cubic TiH<sub>2</sub>, Fe incorporated on the Ti sublattice, 1 in 8
functional: WC
mean density of states in a window of roughly ±0.4 eV centred on E<sub>F</sub>: 0.436 states/eV per atom
spin polarization near the Fermi level: -21.88 %
net spin magnetisation per cell: 1.454 Bohr magnetons
maximum spin magnetic moment on a single atom: 1.692 Bohr magnetons

BeAu (P2<sub>1</sub>3, #198), neutral Be on the Au site, 32-atom cell
functional: PBE
remark: doubtful: the average over energy may be far from the value at the Fermi level itself, and can even change the other way
mean density of states in a window of roughly ±0.4 eV centred on E<sub>F</sub>: 0.175 states/eV per atom